Calculated properties

am-InGaZnO4 with a surface OH concentration of 6.9 per nm², surface O atom (bonded to Ga and In, and to Ta of the adsorbate; 0.4 Å below the adsorbate-free surface's top heavy atom) beside the adsorbed product of the step O-H* + O-Ta(NtBu)(NEt2)2* → (O)2Ta(NtBu)(NEt2)* + HNEt2 (earlier: Ta(NtBu)(NEt2)3 binds at O-H and loses NEt2 as HNEt2), 0.86 nm⁻² coverage / r²SCAN+rVV10 (remark: one small patch, and a learned potential made the glass; the surface is metastable, as it has a lower form; the product may have lower forms) / bond length d(O-Ga) 1.94 Å / bond length d(O-In) 2.09 Å / O–Ta bond length to the adsorbate 2.02 Å